Simulation summary

Mg<sub>2</sub>CdZnSe<sub>4</sub> (Pmn2<sub>1</sub>), (100) surface by r2SCAN meta-GGA -> surface energy 0.4 J/m2
Hf<sub>15</sub>SnO<sub>32</sub> (P1) by HSE06 hybrid DFT -> computed band gap 5.3 eV
AgZn<sub>2</sub>AlSe<sub>4</sub> (I-4) by HSE06 hybrid DFT -> computed least direct gap 2.10 eV, computed band gap with spin-orbit coupling 1.99 eV
Mg<sub>2</sub>GaPN<sub>4</sub> (Pmn2<sub>1</sub>), neutral N vacancy (V<sub>N</sub>), N-rich by r2SCANh -> formation energy 4.0 eV
ilmenite-type MgSnO3 (R-3), (11-20) surface, against: InP by HSE06, as a correction to r2SCAN -> ionisation energy by HSE06 8.97 eV, electron affinity by HSE06 4.46 eV
(NO<sub>2</sub>)SbF<sub>6</sub> (Cmmm), gap: G0W0 by the Bethe-Salpeter equation (on r2SCAN's bands, from G0W0's gap) -> computed photon energy of the first bright exciton (counted from G0W0's gap) 7.58 eV
Mg2SiSe4 (Pnma) by r2SCANh -> computed band gap 3.2 eV
Cu<sub>2</sub>ZnGeTe<sub>2</sub>S<sub>2</sub> (P1) by r2SCAN meta-GGA -> shear modulus 31 GPa, Young's modulus 81 GPa
K4MgCl6 (R-3c) by HSE06 hybrid DFT -> computed least direct gap 6.53 eV
Zn<sub>7</sub>AlSn<sub>8</sub>As<sub>16</sub> (I-4) by HSEsol -> volume 25 Å³/atom
KTb<sub>2</sub>CuS<sub>4</sub> (Cmcm) by HSE06 hybrid DFT (remark: 4f levels left out) -> computed band gap 1.9 eV
MnTe<sub>7</sub>Se<sub>8</sub>O<sub>32</sub> (P1) by r2SCAN meta-GGA -> bulk modulus 35 GPa